| Compound | Space group | Case | Method | Remark | Result |
|---|---|---|---|---|---|
| BaFe2Se3 (barium iron selenide) | Pnma | (001) surface plane, 4.5 Å thick film | DFT (PBE) | not the ground state | net magnetic moment 1.32 μB per atom |
| NiSi | - | (001) film, about 8 Å thick | DFT-LDA | - | work function 4.47 eV |